Computed values

crystal & space group & case & method & result \\
\hline
Hf$_{6}$RuTeSe & P$\bar{6}$, No. 174 & - & PET-OMat-S (machine-learned potential) & formation energy from the elements -0.48 eV per atom \\
Ir4Sb4TeS3 & R3 & - & LDA & mean atomic volume 18.8 Å^3/atom \\
LaMoN$_{3}$ & P2$_{1}$/m, No. 11 & biaxially strained by -1% in the (001) plane & GGA-PBEsol & harmonic average of the effective mass of holes over crystal directions 1.236 m₀; strain energy 2.040 meV atom⁻¹; mean in-plane stress σ$_{∥}$ (positive = tensile) -1.865 GPa \\
Ba$_{3}$Ga$_{2}$O$_{6}$ & R$\bar{3}$c, No. 167 & - & r²SCAN & electron effective mass 0.47 m₀ \\